Computed values

1. amorphous SiOCN with 11 at.% H (Si40O40N18C10H14 model), reaction Si-C + CH3OH → Si-OCH3 + H-C of one molecule with one Si-C bond, minimum from a search over such bonds: rev-vdW-DF2 on r2SCAN+rVV10 geometries (remark: barely checked against measurements; the glass is a bond-switching model; probably about 0.2 eV too low, to judge by coupled cluster on molecules) ETS (vs. free gas + empty glass) 0.69 eV
2. H-terminated Si(111) (one H per surface Si atom), etch step (*Si)3SiH + Br(g) → (*Si)3Si• + HBr(g) (Br• taking H), simulation box with 1.15 nm² in-plane area: HSE06-D3(BJ)//r2SCAN+rVV10 (remark: this method missed its lab check on barriers; a barrierless path may exist; semilocal DFT tends to lower or remove radicals' barriers; the saddle may be that of another motion; without the halogen atom's spin-orbit coupling) ETS (relative to separated reactants) -0.82 eV
3. amorphous phase of GeS2, reaction S-S + HCl → S-Cl + H-S of one molecule with one S-S bond, single S–S bond (2.05 Å) chosen for a low TS energy, attacked S with 1 S and 1 Ge neighbours, leaving S with 1 S and 1 Ge neighbours at an angle of 100° to the bond: r2SCAN on r2SCAN+rVV10 geometries (remark: barely checked against measurements; a learned potential made the glass; probably about 0.2 eV too low, to judge by coupled cluster on molecules; the highest of 2 saddles; the attacked bond doesn't fully break) ETS (vs. free gas + empty glass) 1.62 eV, activation barrier ΔE‡ referenced to the molecule's most stable precursor state at the bond 1.54 eV
4. α-cristobalite SiO2(101) with single silanols (one OH per surface Si) at 4.9 per nm², reaction O-H* + Cr(acac)3 → O-Cr(acac)2* + Hacac (first ligand exchange), slab model with a 1.63 nm² lateral cell: ωB97M-V//r2SCAN+rVV10 (remark: r2SCAN+rVV10 missed its lab check on barriers; a structure isn't fully relaxed; the saddle may be that of another motion) TS energy vs. separated reactants -0.26 eV